| Crystal | Symmetry | Functional | Remark | Result |
|---|---|---|---|---|
| KNi2GeO6 | Cmcm | r²SCAN+rVV10 | the magnetic order is undecided | net moment 0.10 μB per atom |
| Dy2MnSbO7 | Imma | r²SCAN+U | - | density 7.64 g/cm³; energy above competing phases 9 meV/atom |